Computed values

formula, space group, system, method, remark, result
monoclinic HfO2, -, "La(Hf)–Ta(Hf), charge +1, spin 1/2, about C1 symmetry, nucleus: O with 1 O at 2.09 Å and 4 Hf at 2.21 to 2.49 Å, 2.09 Å from the atom with the most spin", DD-PBE0 on HSE06 geometries, -, isotropic ¹⁷O hyperfine constant A_iso -71.7 MHz; ¹⁷O anisotropic hfi parameter (A∥ − a)/2 -75.8 MHz; nuclear quadrupole coupling constant of ¹⁷O -7.17 MHz; N↑ − N↓ in the atom's Voronoi cell 0.465 electrons
reaction Rh(acac)(cod)* → Rh(CH3C(O)CHC(CH2)O)(cod)* + H* on Rh(111) precovered with 10.2 Si per nm², -, "1.57 nm² cell, acac: acetylacetonate, cod: 1,5-cyclooctadiene", rev-vdW-DF2, this method missed its lab check on clean surfaces' barriers; it binds differently on the clean surface, "ETS(covered) − ETS(clean), both relative to the gas phase -0.18 eV"
ZnInGaO4, R3m, "Ir(Zn), ordered host, 1×10²⁰ defects per cm³ in charge state +3, excluding free-carrier scattering", r²SCAN + T-matrix and Boltzmann transport, "this method missed its lab check on dopants that give free carriers; the real, disordered material conducts heat much less well", "average phonon-defect relaxation rate 1/τ at 0.5 THz, mass mismatch only 0.022 ns⁻¹; average phonon-defect relaxation rate 1/τ at 1 THz, mass mismatch only 0.47 ns⁻¹; average phonon-defect relaxation rate 1/τ at 1.5 THz, mass mismatch only 4.7 ns⁻¹; average phonon-defect relaxation rate 1/τ at 2 THz, mass mismatch only 54 ns⁻¹; average phonon-defect relaxation rate 1/τ at 3 THz, mass mismatch only 43 ns⁻¹; average phonon-defect relaxation rate 1/τ at 4 THz, mass mismatch only 44 ns⁻¹"
W, Im-3m, "W-site Ga impurity at the mixed dislocation (b = 1/2⟨111⟩, character angle 71°), b = 1/2⟨111⟩, ξ ∥ ⟨111⟩, (110) glide plane, defect repeated periodically every 8.2 Å along the line", PBEsol, the same calculation in r2SCAN missed its lab check, binding energy to the dislocation (positive = attractive) 0.93 eV
defect complex of an oxygen vacancy and an added nitrogen atom near the a-HfO2/a-InGa3Zn2O8 heterointerface, -, 0.1 Å into the a-HfO2 from interface 2, HSE06, one site in one model; the passivant doesn't stay bonded at the defect; the defect moves or rebonds away from this site; includes a wider rearrangement of the stack; its depth differs with its charge; this method missed its lab check, thermodynamic charge-state transition energy (+5/+4) measured from the valence band top of amorphous InGa3Zn2O8 1.29 eV
wurtzite AlN, P63mc, "Y on Al's site next to a vacancy of Al, charge -1, spin 1, about Cs symmetry, nucleus: Al with 4 N at 1.87 to 1.89 Å, 1.88 Å from the atom with the most spin, mean of 2 alike", HSE06, "the sign means little, as η is near 1", ²⁷Al quadrupolar coupling constant 3.22 MHz; EFG asymmetry parameter η 0.99
an extra Sr atom in hydrogenated amorphous silicon carbide (SiC:H) with 42% H, -, Fermi level at mid-gap, DD-PBE0 on r²SCAN geometries, not checked against measurements; the glass is a bond-switching model; no lower charge was tried, lowest-energy charge state 0.00 e
CH3CHOH(ads) on Ru(0001) at a preadsorbed hfac coverage of 1.3 nm⁻², -, "1.59 nm² cell, hfac: hexafluoroacetylacetonate", rev-vdW-DF2, -, minimum bond length from adsorbed-species carbon to surface ruthenium 2.15 Å; minimum bond length from adsorbed-species oxygen to surface ruthenium 2.19 Å; maximum C–H bond distance in the adsorbate 1.11 Å; r(C–C) within the adsorbate 1.51 Å; intramolecular C–O bond length of the adsorbed species 1.48 Å; intramolecular O–H bond length of the adsorbed species 0.99 Å
amorphous In-Zn oxide (In:Zn = 1:3), -, "In atom (bonded to 5 O; 3.15 Å from the defect) at an O vacancy holding two H (charge +2; as one H on metal and a hydroxyl; the missing O was bonded to 4 Zn; nearest metals Zn at 1.9 Å, Zn at 1.9 Å, Zn at 2.1 Å, Zn at 3.2 Å and Zn at 3.4 Å)", r2SCAN, "not checked against measurements; a learned potential made the glass; without the cell's charged background, about 0.2 eV higher per unit of positive charge; with the core hole its sign may differ", "In 1s binding energy shift in the initial-state approximation, relative to the In mean in the pristine film 0.08 eV; initial-state In 1s core-level shift (CLS) from the same atom's binding energy in the pristine structure 0.17 eV"
a-In–Ga–Zn–O with cation ratio In:Ga:Zn = 10:1:1, -, "O atom (of a hydroxyl; neighbours In at 2.30 Å (which has 6 O), In at 2.31 Å (6 O); H at 0.975 Å; 0.98 Å from the defect) at interstitial H (charge -1; as a hydroxyl; nearest metals In at 2.7 Å, In at 2.8 Å, Zn at 2.9 Å, In at 3.2 Å and In at 3.3 Å)", LAK on r²SCAN geometries, "such values missed their lab check; a learned potential made the glass; it may ionize in a larger cell; metals trap two of the electrons, and in HSE06 such forms are almost never as stable as charge +1; the sign means little, as η is near 1", oxygen-17 quadrupolar coupling C_Q -6.71 MHz; EFG asymmetry parameter η 0.86
amorphous In-Zn oxide (In:Zn = 2:1), -, "In atom (neighbours O at 2.18, 2.19, 2.20, 2.20 and 2.23 Å; H at 1.92 Å; nearest metal In at 3.03 Å; 1.92 Å from the defect) at an O vacancy holding one H (charge -1; as H on metal; the missing O was bonded to 3 In; nearest metals In at 1.7 Å, In at 1.9 Å, In at 2.2 Å, In at 3.3 Å and In at 3.7 Å)", r²SCAN ΔSCF, "not checked against measurements; a learned potential made the glass; it may ionize in a larger cell; metals trap two of the electrons, and in HSE06 such forms are almost never as stable as charge +1; without the cell's charged background, about 0.2 eV higher per unit of positive charge", In 3d core-level binding energy shift relative to the In average in the defect-free film 0.34 eV
a-In–Ga–Zn–O with cation ratio In:Ga:Zn = 1:2:1, -, "Ga atom (bonded to 4 O at 1.82 to 1.90 Å) (the lower in coupling of 2 such), defect-free quenched configuration #6", r2SCAN, such values missed their lab check; a learned potential made the glass, ⁷¹Ga quadrupolar coupling constant C_Q 13.7 MHz; EFG asymmetry parameter η 0.18